Compound & Space group & System & Method & Remark & Result \\
\hline
SnMoTe$_4$ & P2/m, No. 10 & - & r²SCAN & doubtful: it includes the strain energy of another functional's geometry & formation energy from the elements -0.10 eV atom⁻¹ \\
BaCaZr$_2$O$_6$ & Amm2, No. 38 & - & SevenNet-0 (machine-learned potential) & - & mean atomic volume 15.1 Å³ per atom \\
CTiO$_4$ & I4$_1$/amd, No. 141 & - & PBE & - & effective mass of electrons 5.24 m₀ \\
PtNi$_3$Si$_4$ & Pm, No. 6 & - & r²SCAN & - & density of states within about 0.2 eV of the Fermi energy 0.256 states/eV per atom \\
Ga$_2$NP & P3m1, No. 156 & in the unit cell of Al$_2$NP & PBEsol & - & calculated band gap 0.00 eV \\
W$_4$Se$_7$Te & P3m1, No. 156 & +3% (0001) biaxial strain, out-of-plane dimension fixed & PBE+D3(BJ) & - & average distance from each atom to its closest neighbor 2.574 angstrom; smallest first-neighbour distance of tungsten 2.553 angstrom; distance from W to its farthest first-shell neighbor 2.720 angstrom \\
Cd$_2$STe & P3m1, No. 156 & - & B3PW91 & - & calculated lowest direct bandgap 1.076 eV \\
Ba$_2$BiTaO$_6$ & Pmm2, No. 25 & [001] axis strained uniaxially by +2% & GLLB-SC & doubtful & effective mass of electrons 1.53 m₀ \\